First-principles data

Ca2Cu2AsSb (P-6m2), +2.4% biaxial strain in the (10-10) plane, other dimensions held by HSE (remark: doubtful) => theoretical band gap 0.26 eV
Nb2O8SiSr (C2/m, #12) by mBJ => theoretical band gap 4.99 eV
HfZrTa2Ge2 (I4mm), +1% uniaxial strain along [110], other dimensions held by r²SCAN => theoretical band gap 0.00 eV
AlAuZr (P6_3mc, #186) by GGA-PBEsol => theoretical band gap 0.00 eV
Al2LaY (Amm2, #38) by LAK => theoretical band gap 0.00 eV
CoGa2Nb (P4/mmm, #123), uniaxial [100] strain of -3% by SCAN+rVV10 => theoretical band gap 0.00 eV
Zn4S2SeTe (P3m1) by M11 => theoretical band gap 5.99 eV
thortveitite (scandium disilicate), +3% (100) biaxial strain, out-of-plane dimension fixed by HSE => theoretical band gap 6.02 eV
LuInS2 (P63/mmc) by DFT-LDA => theoretical band gap 0.57 eV
CdHg2Zn2Te5 (I-4m2) by HSE => theoretical band gap 0.96 eV
Ag2CuSbS4 (I-42m) by r2SCAN+SOC => theoretical band gap 0.00 eV
Li2CdSnBr6 (R3), -1.5% biaxial strain in the (10-10) plane by GGA-PBEsol => theoretical band gap 2.41 eV
AsNO (P3_2, #145) by r²SCAN => theoretical band gap 2.87 eV
PdPtS8Sn2 (P-1, #2), (100) in-plane biaxial strain of +2.4% by r2SCAN0 => theoretical band gap 1.68 eV
NiSi (P4/nmm), on the lattice of PdSi by HSE => theoretical band gap 0.00 eV [experimental value: unstrained NiSi (Pnma): band gap 0 eV (metallic, no gap)]
As2Ga5P2Sb (R3m, #160), at p = 3 GPa by r2SCANh => theoretical band gap 0.82 eV
Nb2HgCl6 (C2/m) by vdW-DF-cx => theoretical band gap 0.00 eV
Ge4Si (R3m, #160) by rev-vdW-DF2 => theoretical band gap 0.29 eV [experimental value: Ge0.8Si0.2 (alloy, Fd-3m): band gap 0.86 eV (single crystal)]
P3Ta2 (P-6m2, #187), fixed Mo2P3 cell by LAK => theoretical band gap 0.00 eV
Ba2TlIO6 (R3), on the lattice of Sr2TlIO6 by HSE => theoretical band gap 2.46 eV
O4PtSr2 (Cmmm, #65) by r²SCAN => theoretical band gap 1.16 eV
Au5Pt3 (R-3m, #166) by LAK => theoretical band gap 0.00 eV
AgCdInSe3 (Cm) by HISS+SOC => theoretical band gap 1.08 eV
Ge2NiPtTi2 (R3m, #160), uniaxial [0001] strain of +1% by HSE => theoretical band gap 1.09 eV